Relaxed structures from a DFT study of Ir on Si's site at the perfect 60° dislocation in Si (Fd-3m)

They can include metastable forms and reference structures, such as a clean host or a free molecule. Learned potentials proposed many of the starting structures, and made any amorphous part.

The defect in the dipole's cell (IrSi575, charge +1), relaxed in r2SCAN:
576
Lattice="18.2425 -18.9558 -1.0481 21.6862 18.9558 0.6063 0 0 15.3992" pbc="T T T"
Si 23.823 -0.402 -0.18
Si 25.963 0.441 -0.19
Si 17.628 -2.762 -0.061
Si 19.821 -16.203 0.005
Si 22.107 -15.403 0.019
Si 20.048 -6.722 0.05
Si 22.26 -5.926 0.049
Si 15.478 -3.597 0.007
Si 22.106 -3.56 -0.034
Si 24.314 -2.74 -0.014
Si 15.464 -15.418 0.088
Si 15.636 -13.074 0.13
Si 22.272 -13.035 0.069
Si 24.547 -12.272 0.11
Si 17.844 -12.247 0.087
Si 17.889 -9.889 0.105
Si 24.593 -9.878 0.107
Si 20.101 -9.085 0.081
Si 13.5 -6.831 0.145
Si 26.84 -6.652 0.121
Si 15.643 -5.95 0.086
Si 29.089 -3.31 0.138
Si 11.299 -3.179 0.142
Si 13.543 -9.15 0.171
Si 26.849 -9.078 0.166
Si 29.093 -5.763 0.184
Si 11.347 -9.88 0.346
Si 31.529 -2.643 0.346
Si 10.893 -0.931 0.33
Si 32.221 -0.333 0.443
Si 9.128 -6.143 0.48
Si 38.795 -0.428 0.507
Si 34.49 0.393 0.523
Si 6.912 -6.781 0.601
Si 9.145 -3.857 0.586
Si 4.99 -2.747 0.753
Si 34.914 2.746 0.773
Si 30.842 3.859 0.856
Si 33.023 6.759 0.866
Si 5.434 -0.412 0.966
Si 7.709 0.308 1.037
Si 1.145 0.41 0.97
Si 30.807 6.139 1
Si 8.399 2.618 1.132
Si 28.595 9.87 1.137
Si 29.036 0.908 1.152
Si 10.843 3.288 1.341
Si 10.841 5.742 1.295
Si 26.437 6.821 1.338
Si 13.087 9.058 1.313
Si 26.397 9.139 1.308
Si 24.301 13.068 1.347
Si 28.683 3.165 1.365
Si 17.678 5.912 1.433
Si 24.297 5.937 1.397
Si 13.095 6.632 1.359
Si 19.889 6.71 1.432
Si 19.836 9.073 1.399
Si 15.343 9.859 1.372
Si 22.047 9.878 1.375
Si 22.096 12.237 1.393
Si 15.389 12.254 1.368
Si 17.663 13.017 1.408
Si 24.457 15.419 1.415
Si 15.625 2.725 1.496
Si 22.316 2.747 1.545
Si 17.834 3.546 1.516
Si 24.467 3.584 1.48
Si 17.831 15.386 1.455
Si 20.117 16.185 1.471
Si 13.977 -0.458 1.674
Si 20.539 -0.415 1.728
Si 16.116 0.387 1.663
Si 22.716 0.404 1.737
Si 27.177 -0.3 1.76
Si 18.761 -15.4 1.942
Si 18.755 -3.57 1.88
Si 25.541 -3.501 1.943
Si 14.378 -2.808 1.926
Si 20.94 -2.763 1.869
Si 16.528 -16.243 1.963
Si 18.928 -13.039 2
Si 21.168 -12.238 1.995
Si 21.219 -9.871 2.005
Si 16.793 -9.104 2.036
Si 23.457 -9.082 2.022
Si 16.734 -6.747 2.012
Si 23.419 -6.702 1.985
Si 18.921 -5.932 1.967
Si 25.653 -5.886 2.022
Si 12.365 -3.906 2.046
Si 27.782 -2.613 1.999
Si 14.572 -12.275 2.065
Si 14.602 -9.927 2.095
Si 27.973 -9.924 2.11
Si 30.227 -6.623 2.134
Si 12.436 -6.189 2.122
Si 32.517 -5.885 2.241
Si 10.235 -9.163 2.302
Si 32.636 -3.497 2.276
Si 34.985 -2.768 2.339
Si 31.152 0.693 2.264
Si 10.231 -6.861 2.365
Si 35.509 -0.44 2.425
Si 8.125 -2.953 2.546
Si 37.773 0.378 2.451
Si 5.864 -5.962 2.55
Si 5.938 -3.636 2.646
Ir 33.931 3.6 2.707
Si 10.847 -0.898 2.776
Si 31.746 2.934 2.752
Si 34.043 5.913 2.769
Si 2.188 -0.399 2.895
Si 4.477 0.404 2.935
Si 8.568 -0.671 2.958
Si 4.95 2.741 2.993
Si 29.712 6.834 2.974
Si 29.696 9.136 3.033
Si 7.298 3.463 3.059
Si 7.419 5.854 3.092
Si 27.549 6.053 3.244
Si 9.708 6.596 3.197
Si 11.962 9.899 3.219
Si 25.307 9.937 3.226
Si 12.151 2.623 3.322
Si 14.287 5.876 3.305
Si 16.522 6.69 3.345
Si 23.191 6.728 3.32
Si 16.482 9.071 3.307
Si 23.136 9.083 3.294
Si 18.72 9.86 3.324
Si 18.772 12.229 3.332
Si 25.344 12.263 3.258
Si 21.013 13.028 3.329
Si 25.568 2.796 3.421
Si 14.398 3.493 3.385
Si 21.18 3.558 3.449
Si 27.656 3.728 3.378
Si 21.008 5.917 3.364
Si 21.189 15.388 3.386
Si 23.433 16.219 3.369
Si 12.691 0.304 3.502
Si 18.996 2.747 3.463
Si 17.223 -0.424 3.631
Si 19.387 0.4 3.624
Si 23.925 -0.392 3.686
Si 26.091 0.486 3.687
Si 22.109 -3.555 3.816
Si 17.636 -2.767 3.796
Si 24.324 -2.74 3.839
Si 19.82 -16.199 3.859
Si 15.477 -15.413 3.88
Si 22.103 -15.395 3.87
Si 22.27 -13.03 3.918
Si 17.844 -12.246 3.932
Si 20.102 -9.083 3.928
Si 20.05 -6.719 3.897
Si 15.641 -5.957 3.942
Si 22.264 -5.922 3.896
Si 15.489 -3.602 3.852
Si 11.222 -2.999 3.856
Si 15.632 -13.065 3.973
Si 24.545 -12.268 3.957
Si 17.89 -9.887 3.954
Si 24.591 -9.876 3.956
Si 26.848 -9.078 4.015
Si 13.512 -6.871 4.049
Si 26.836 -6.654 3.97
Si 29.087 -5.767 4.029
Si 29.073 -3.317 3.979
Si 13.544 -9.183 4.054
Si 11.34 -9.902 4.19
Si 31.494 -2.65 4.181
Si 32.045 -0.313 4.206
Si 9.136 -6.097 4.318
Si 34.376 0.398 4.281
Si 6.922 -6.755 4.443
Si 9.136 -3.798 4.41
Si 38.806 -0.433 4.363
Si 5.015 -2.748 4.62
Si 34.929 2.741 4.555
Si 33.008 6.734 4.742
Si 1.134 0.417 4.815
Si 30.805 3.799 4.772
Si 5.535 -0.424 4.857
Si 30.793 6.093 4.863
Si 7.879 0.287 4.975
Si 8.432 2.624 4.993
Si 28.598 9.893 4.983
Si 10.847 5.746 5.15
Si 26.423 6.86 5.134
Si 26.393 9.17 5.128
Si 10.858 3.296 5.2
Si 24.296 5.943 5.241
Si 13.098 6.634 5.21
Si 13.088 9.059 5.165
Si 15.344 9.859 5.224
Si 22.048 9.878 5.227
Si 22.097 12.238 5.245
Si 15.391 12.252 5.221
Si 24.307 13.064 5.209
Si 15.614 2.725 5.343
Si 28.716 2.978 5.333
Si 24.454 3.589 5.332
Si 17.675 5.908 5.285
Si 19.887 6.707 5.285
Si 19.836 9.073 5.252
Si 17.664 13.016 5.26
Si 17.833 15.383 5.307
Si 24.473 15.418 5.279
Si 20.116 16.183 5.32
Si 22.306 2.754 5.387
Si 17.83 3.54 5.367
Si 13.845 -0.503 5.497
Si 16.012 0.376 5.499
Si 20.551 -0.414 5.559
Si 22.714 0.41 5.553
Si 18.762 -3.571 5.734
Si 20.944 -2.761 5.72
Si 27.244 -0.324 5.679
Si 16.495 -16.23 5.808
Si 18.742 -15.398 5.787
Si 21.164 -12.241 5.846
Si 23.415 -6.707 5.836
Si 18.931 -5.929 5.818
Si 12.293 -3.738 5.809
Si 25.538 -3.511 5.797
Si 14.38 -2.811 5.764
Si 18.923 -13.04 5.85
Si 14.597 -12.272 5.924
Si 21.215 -9.873 5.855
Si 16.803 -9.094 5.887
Si 23.455 -9.087 5.872
Si 16.747 -6.739 5.863
Si 12.388 -6.063 5.938
Si 25.65 -5.893 5.875
Si 27.785 -2.643 5.859
Si 14.631 -9.946 5.956
Si 27.974 -9.919 5.96
Si 30.227 -6.614 5.982
Si 10.239 -9.149 6.143
Si 32.516 -5.871 6.084
Si 32.634 -3.477 6.117
Si 10.223 -6.844 6.202
Si 34.975 -2.741 6.171
Si 35.454 -0.39 6.235
Si 31.366 0.648 6.223
Si 37.747 0.391 6.277
Si 5.881 -5.958 6.406
Si 8.186 -2.952 6.419
Si 29.088 0.878 6.407
Si 5.982 -3.628 6.511
Si 33.986 3.632 6.537
Si 31.805 2.929 6.631
Si 34.078 5.955 6.63
Si 2.168 -0.395 6.727
Si 4.438 0.416 6.745
Si 4.949 2.746 6.835
Si 29.702 6.853 6.818
Si 8.769 -0.728 6.916
Si 7.298 3.478 6.9
Si 7.417 5.864 6.937
Si 29.7 9.152 6.875
Si 9.708 6.603 7.045
Si 27.574 3.894 7.142
Si 27.499 6.175 7.061
Si 23.142 9.085 7.145
Si 11.963 9.905 7.069
Si 25.326 9.912 7.087
Si 25.362 12.249 7.114
Si 12.153 2.592 7.181
Si 14.395 3.483 7.239
Si 14.284 5.868 7.158
Si 21.016 5.916 7.215
Si 16.518 6.686 7.196
Si 23.2 6.731 7.171
Si 16.48 9.067 7.158
Si 18.717 9.858 7.175
Si 18.769 12.227 7.183
Si 21.009 13.026 7.179
Si 21.181 15.386 7.235
Si 23.418 16.223 7.212
Si 19 2.748 7.313
Si 25.563 2.791 7.258
Si 21.184 3.556 7.303
Si 17.222 -0.418 7.447
Si 12.754 0.278 7.426
Si 23.822 -0.404 7.52
Si 19.398 0.4 7.455
Si 25.961 0.441 7.509
Si 17.628 -2.76 7.639
Si 19.813 -16.201 7.704
Si 22.101 -15.402 7.718
Si 20.049 -6.722 7.75
Si 22.26 -5.926 7.748
Si 15.479 -3.596 7.707
Si 22.105 -3.561 7.666
Si 24.313 -2.741 7.686
Si 15.476 -15.428 7.763
Si 15.637 -13.078 7.834
Si 22.271 -13.035 7.769
Si 24.546 -12.272 7.81
Si 17.843 -12.248 7.787
Si 17.89 -9.889 7.805
Si 24.592 -9.877 7.807
Si 20.101 -9.085 7.78
Si 13.501 -6.83 7.844
Si 26.841 -6.651 7.821
Si 15.643 -5.948 7.786
Si 29.091 -3.308 7.838
Si 11.3 -3.179 7.842
Si 13.541 -9.147 7.873
Si 26.849 -9.077 7.866
Si 29.094 -5.761 7.884
Si 11.343 -9.878 8.039
Si 31.532 -2.638 8.046
Si 10.893 -0.93 8.03
Si 32.224 -0.329 8.144
Si 9.129 -6.145 8.178
Si 38.788 -0.422 8.205
Si 34.495 0.4 8.212
Si 6.914 -6.783 8.301
Si 9.146 -3.859 8.284
Si 34.947 2.731 8.43
Si 4.99 -2.747 8.453
Si 30.791 3.842 8.592
Si 33.024 6.773 8.578
Si 5.433 -0.412 8.667
Si 7.708 0.307 8.738
Si 1.14 0.412 8.668
Si 30.812 6.128 8.696
Si 8.397 2.617 8.833
Si 28.596 9.868 8.839
Si 29.042 0.914 8.852
Si 28.638 3.162 9.044
Si 10.842 3.288 9.042
Si 10.841 5.742 8.995
Si 26.437 6.819 9.039
Si 13.087 9.06 9.013
Si 26.398 9.137 9.008
Si 24.302 13.068 9.047
Si 17.679 5.912 9.133
Si 24.296 5.936 9.097
Si 13.095 6.633 9.059
Si 19.89 6.711 9.133
Si 19.836 9.075 9.1
Si 15.343 9.862 9.071
Si 22.048 9.878 9.076
Si 22.096 12.238 9.093
Si 15.389 12.258 9.067
Si 17.66 13.03 9.103
Si 24.457 15.419 9.116
Si 15.627 2.726 9.197
Si 22.313 2.747 9.245
Si 17.836 3.547 9.218
Si 24.463 3.584 9.179
Si 17.826 15.405 9.15
Si 20.115 16.191 9.169
Si 13.977 -0.457 9.374
Si 20.54 -0.413 9.428
Si 16.116 0.388 9.364
Si 22.717 0.405 9.437
Si 27.182 -0.297 9.456
Si 18.752 -15.398 9.643
Si 18.757 -3.567 9.58
Si 25.542 -3.5 9.643
Si 14.378 -2.807 9.626
Si 20.941 -2.761 9.569
Si 16.517 -16.239 9.666
Si 18.928 -13.038 9.7
Si 21.167 -12.238 9.695
Si 21.219 -9.87 9.705
Si 16.797 -9.096 9.735
Si 23.457 -9.082 9.722
Si 16.739 -6.742 9.711
Si 23.419 -6.702 9.685
Si 18.923 -5.928 9.667
Si 25.653 -5.886 9.722
Si 12.366 -3.906 9.746
Si 27.783 -2.611 9.699
Si 14.576 -12.258 9.765
Si 14.613 -9.922 9.794
Si 27.973 -9.924 9.81
Si 30.227 -6.622 9.833
Si 12.436 -6.188 9.821
Si 32.517 -5.883 9.94
Si 10.237 -9.162 10.003
Si 32.636 -3.497 9.977
Si 34.981 -2.759 10.042
Si 31.165 0.709 9.964
Si 10.232 -6.862 10.065
Si 35.499 -0.429 10.132
Si 5.865 -5.963 10.25
Si 8.127 -2.956 10.245
Si 37.766 0.381 10.152
Si 5.939 -3.637 10.346
Si 33.949 3.62 10.37
Si 10.847 -0.898 10.476
Si 31.751 2.933 10.453
Si 34.058 5.947 10.471
Si 2.184 -0.397 10.595
Si 4.473 0.404 10.634
Si 8.568 -0.673 10.658
Si 4.943 2.741 10.693
Si 29.717 6.828 10.673
Si 29.699 9.131 10.733
Si 7.293 3.463 10.759
Si 7.417 5.854 10.792
Si 27.552 6.049 10.944
Si 9.707 6.596 10.896
Si 11.961 9.9 10.919
Si 25.309 9.936 10.927
Si 12.151 2.624 11.022
Si 14.287 5.877 11.005
Si 16.522 6.692 11.044
Si 23.193 6.727 11.021
Si 16.482 9.073 11.006
Si 23.138 9.082 10.994
Si 18.719 9.866 11.022
Si 18.77 12.238 11.029
Si 25.345 12.261 10.958
Si 21.012 13.031 11.027
Si 25.561 2.795 11.122
Si 14.399 3.494 11.084
Si 27.646 3.724 11.077
Si 21.009 5.917 11.064
Si 21.186 15.392 11.085
Si 23.431 16.221 11.068
Si 12.691 0.305 11.202
Si 19.001 2.749 11.165
Si 21.186 3.559 11.154
Si 17.224 -0.423 11.331
Si 19.388 0.401 11.324
Si 23.926 -0.392 11.384
Si 26.093 0.486 11.385
Si 22.109 -3.555 11.515
Si 17.637 -2.766 11.495
Si 24.324 -2.74 11.538
Si 19.807 -16.198 11.561
Si 15.462 -15.429 11.599
Si 22.095 -15.395 11.572
Si 22.269 -13.03 11.619
Si 17.841 -12.25 11.633
Si 20.102 -9.085 11.628
Si 20.05 -6.72 11.596
Si 15.642 -5.955 11.641
Si 22.263 -5.923 11.596
Si 15.49 -3.6 11.551
Si 11.222 -2.999 11.556
Si 15.631 -13.075 11.669
Si 24.543 -12.269 11.658
Si 17.89 -9.89 11.652
Si 24.591 -9.876 11.655
Si 26.847 -9.078 11.715
Si 13.514 -6.87 11.748
Si 26.837 -6.653 11.669
Si 29.088 -5.766 11.729
Si 29.076 -3.316 11.679
Si 13.545 -9.18 11.751
Si 11.34 -9.903 11.894
Si 31.5 -2.646 11.883
Si 32.053 -0.311 11.901
Si 9.139 -6.1 12.019
Si 34.395 0.409 12.021
Si 6.924 -6.756 12.143
Si 9.138 -3.801 12.111
Si 38.801 -0.43 12.064
Si 5.015 -2.748 12.318
Si 34.926 2.73 12.256
Si 33.016 6.744 12.431
Si 1.129 0.417 12.516
Si 30.802 3.784 12.457
Si 5.534 -0.424 12.555
Si 30.804 6.083 12.559
Si 7.879 0.287 12.674
Si 8.431 2.623 12.691
Si 28.601 9.891 12.681
Si 10.847 5.746 12.849
Si 26.428 6.858 12.833
Si 26.396 9.169 12.828
Si 10.857 3.296 12.899
Si 24.3 5.943 12.942
Si 13.098 6.635 12.91
Si 13.088 9.06 12.864
Si 19.836 9.075 12.949
Si 15.344 9.859 12.924
Si 22.048 9.878 12.926
Si 22.097 12.239 12.944
Si 15.391 12.252 12.921
Si 24.307 13.064 12.907
Si 15.615 2.725 13.043
Si 28.723 2.983 13.03
Si 24.467 3.59 13.042
Si 17.675 5.908 12.984
Si 19.887 6.708 12.984
Si 17.663 13.019 12.961
Si 17.832 15.388 13.008
Si 24.472 15.418 12.978
Si 20.115 16.185 13.021
Si 22.316 2.755 13.094
Si 17.831 3.541 13.067
Si 13.845 -0.503 13.197
Si 16.012 0.376 13.198
Si 20.553 -0.413 13.259
Si 22.717 0.41 13.253
Si 18.762 -3.57 13.433
Si 20.945 -2.761 13.419
Si 27.245 -0.324 13.379
Si 16.483 -16.236 13.516
Si 18.734 -15.402 13.501
Si 21.163 -12.242 13.547
Si 23.415 -6.707 13.536
Si 18.931 -5.929 13.517
Si 12.293 -3.738 13.509
Si 25.538 -3.511 13.496
Si 14.38 -2.811 13.463
Si 18.921 -13.042 13.55
Si 14.595 -12.272 13.618
Si 21.215 -9.874 13.555
Si 16.803 -9.094 13.585
Si 23.454 -9.087 13.572
Si 16.748 -6.739 13.561
Si 12.389 -6.064 13.637
Si 25.65 -5.894 13.574
Si 27.785 -2.643 13.557
Si 14.631 -9.947 13.651
Si 27.974 -9.919 13.659
Si 30.227 -6.616 13.682
Si 10.243 -9.15 13.844
Si 32.515 -5.873 13.787
Si 32.635 -3.481 13.818
Si 10.225 -6.845 13.907
Si 34.979 -2.754 13.889
Si 35.458 -0.412 13.941
Si 31.366 0.643 13.919
Si 37.744 0.383 13.986
Si 5.881 -5.958 14.104
Si 8.186 -2.952 14.119
Si 29.09 0.879 14.105
Si 5.982 -3.628 14.209
Si 34.002 3.624 14.24
Si 31.823 2.923 14.308
Si 34.077 5.95 14.322
Si 2.168 -0.396 14.425
Si 4.438 0.416 14.444
Si 4.949 2.746 14.533
Si 29.708 6.854 14.509
Si 8.769 -0.728 14.614
Si 7.298 3.478 14.598
Si 7.418 5.864 14.637
Si 29.703 9.153 14.575
Si 9.708 6.603 14.745
Si 27.505 6.179 14.762
Si 23.142 9.085 14.844
Si 11.962 9.904 14.769
Si 25.326 9.912 14.785
Si 25.362 12.249 14.813
Si 12.153 2.592 14.88
Si 14.395 3.483 14.937
Si 27.608 3.9 14.852
Si 14.283 5.868 14.857
Si 21.016 5.916 14.914
Si 16.518 6.686 14.895
Si 23.201 6.731 14.87
Si 16.48 9.066 14.857
Si 18.717 9.857 14.873
Si 18.77 12.225 14.881
Si 21.009 13.025 14.878
Si 21.182 15.385 14.933
Si 23.418 16.223 14.911
Si 19 2.747 15.013
Si 25.589 2.797 14.972
Si 21.185 3.556 15.003
Si 17.222 -0.419 15.146
Si 12.754 0.278 15.125
Si 19.399 0.399 15.154
